Task: estimate the r²SCAN+U result for LiMn4O8 (space group Cm).
Answer: free energy of adsorbed OH -0.24 eV, overpotential of oxygen evolution 0.77 V, free energy of the step from OH to O 1.75 eV and distance from 1.6 eV of the free energy of the step from OH to O 0.15 eV

Q: What does r²SCAN give for delafossite AgGaO2 (space group R-3m)?
A: The free energy of adsorbed OH is 1.52 eV, the overpotential of oxygen evolution is 1.03 V, the free energy of the step from OH to O is 2.26 eV and the distance from 1.6 eV of the free energy of the step from OH to O is 0.66 eV.

Task: estimate the r²SCAN+U result for FeO (space group C2/c).
Answer: free energy of adsorbed OH 0.59 eV, overpotential of oxygen evolution 0.88 V, free energy of the step from OH to O 2.11 eV and distance from 1.6 eV of the free energy of the step from OH to O 0.51 eV

Task: estimate the r²SCAN result for Ti8O13 (space group R-3).
Answer: free energy of adsorbed OH -0.55 eV

Task: estimate the r²SCAN+U result for GdMn3V4O12 (space group Im-3).
Answer: free energy of adsorbed OH -1.50 eV

Task: estimate the r²SCAN+U result for Ca3Mo2O7 (space group Cc).
Answer: free energy of adsorbed OH -0.87 eV, overpotential of oxygen evolution 1.89 V, free energy of the step from OH to O -0.05 eV and distance from 1.6 eV of the free energy of the step from OH to O 1.65 eV

Q: What does r²SCAN give for Ag2Mo2O7 (space group P-1)?
A: The free energy of adsorbed OH is 2.27 eV, the overpotential of oxygen evolution is 1.04 V, the free energy of the step from OH to O is 2.16 eV and the distance from 1.6 eV of the free energy of the step from OH to O is 0.56 eV.

Task: estimate the r²SCAN+U result for SrV4O9 (space group P4/n).
Answer: free energy of adsorbed OH -0.43 eV, overpotential of oxygen evolution 1.50 V, free energy of the step from OH to O 0.55 eV and distance from 1.6 eV of the free energy of the step from OH to O 1.05 eV